{"compound": "21R-SiC", "space_group": "R3m", "system": "+2.4% uniaxial strain along [1-100]", "method": "PBEsol", "static dielectric constant": 10.7, "observed": "unstrained SiC (phase not stated): static permittivity = 10.2 (300 K)"}
{"compound": "Ca2Zn2GeSn", "space_group": "P-6m2", "method": "r2SCAN", "density of states within about 0.2 eV of the Fermi level [states/eV per atom]": 0.196, "shear modulus (Hill average) [GPa]": 37.43, "Young's modulus (Hill average) [GPa]": 90.06, "elastic constant C11 [GPa]": 135.0, "elastic constant C12 [GPa]": 39.90, "elastic constant C13 [GPa]": 23.95}
{"compound": "tetragonal CuNi2Hf3", "space_group": "P4/mmm, tetragonal", "method": "optB86b-vdW", "volume [Å³ per atom]": 16.0}
{"compound": "Au2HgGeS2Se2", "space_group": "C2", "method": "r2SCAN", "theoretical smallest direct gap [eV]": 1.796}
{"compound": "monoclinic ordered Sn0.375Ge0.625", "space_group": "Cm, monoclinic", "system": "+3% biaxial strain in the (001) plane, other dimensions held", "method": "HSE06", "energy relative to the unstrained cell [meV/atom]": 19.88, "mean in-plane stress, positive in tension [GPa]": 3.636}
{"compound": "hexagonal InZn2N", "space_group": "P6_3/mmc, hexagonal", "method": "LDA", "volume [Å³ per atom]": 14.5}
{"compound": "monoclinic Pd5CuIr4", "space_group": "P2/m, monoclinic", "method": "LDA", "density of states within about 0.4 eV of the Fermi level [states/eV per atom]": 1.052, "energy of mixing from Ir2Pd3 and Ir2Cu3 in the R-3m structure [meV/atom]": -18.60}
{"compound": "cubic Cu4HfMg", "space_group": "F-43m, cubic", "method": "PBEsol", "volume [Å³ per atom]": 13.9}